{"formula": "h-BN", "case": "B-B pair (B_N–B_N)", "xc": "HSE", "remark": "B_N(+1) may not be converged", "binding energy (positive if they attract) (B_N(0) + B_N(+1) → B_N–B_N(+1)) [eV]": 3.37}
{"formula": "La2ZnTiO6", "sg": "P21/c", "case": "(010) surface, ending in O over O and La, from the bulk band edges", "xc": "r²SCAN", "electron affinity [eV]": 2.74}
{"formula": "KPO3", "sg": "P2_1/c", "case": "C incorporated on the O sublattice (C_O), site 4e at 0.16 0.04 0.14", "xc": "r²SCAN with HSE06 band edges", "unpaired electrons (charge +2)": 0.00, "unpaired electrons (charge 0)": 0.00, "unpaired electrons (charge -1)": 1, "unpaired electrons (charge -2)": 0.00}
{"formula": "chalcopyrite CdGeAs2", "sg": "I-42d", "case": "O incorporated on the As sublattice (O_As)", "xc": "r²SCAN+rVV10 with HSE06 band edges", "transition level above valence band (+1/0) [eV]": 0.26, "transition level below conduction band (+1/0) [eV]": 0.26, "transition level above valence band (0/-1) [eV]": 0.34, "transition level below conduction band (0/-1) [eV]": 0.18}
{"formula": "chalcopyrite AgGaTe2", "case": "Mn incorporated on the Ga sublattice (Mn_Ga)", "xc": "r²SCAN+rVV10 with HSE06 band edges", "remark": "further charges may be stable", "unpaired electrons (charge 0)": 4, "unpaired electrons (charge -1)": 5}
{"formula": "Hf2Cd", "sg": "I4/mmm", "case": "(103) face, outermost layer Hf2Cd, subsurface Hf2Cd", "xc": "r²SCAN", "work function [eV]": 4.34}
{"formula": "Zr2ZnN", "sg": "Cmcm", "case": "(021) face, outermost layer ZrZn, subsurface N", "xc": "r²SCAN", "surface energy [J/m²]": 2.09}
{"formula": "YPS", "sg": "Pnma", "case": "P-site vacancy (V_P)", "xc": "r²SCAN with HSE06 band edges", "zero phonon line (hole capture at charge -1) [eV]": 0.45, "relaxation energy (hole capture at charge -1) [eV]": 0.21, "mean phonon energy (hole capture at charge -1) [meV]": 21, "lower bound on the Huang Rhys factor (hole capture at charge -1)": 10.2, "classical barrier to nonradiative capture (hole capture at charge -1) [eV]": 0.07}
{"formula": "Hg-1212 (Ba2CaCu2HgO6)", "case": "(103) face, outermost layer a half layer of CaHg, subsurface CuO", "xc": "r²SCAN", "moment within spheres of topmost atoms (Cu) [μB]": 0.35}
{"formula": "CdZnSi2As4", "sg": "I-4", "case": "(110) face, outermost layer CdSiAs2, subsurface As, from the bulk band edges", "xc": "HSE", "electron affinity [eV]": 3.66}
{"formula": "TiSn3O8", "sg": "Immm", "case": "(011) face, outermost layer 2 O, subsurface 2 Sn, from the bulk band edges", "xc": "HSE", "ionization potential [eV]": 9.23}
{"formula": "Sr3Sc2O6", "sg": "I4/mmm", "case": "O vacancy, site 8g at 0 0.5 0.08, in the growth that favours it most", "xc": "r²SCAN with HSE06 band edges", "remark": "further charges may be stable", "formation energy with Fermi level in mid gap [eV]": -1.66}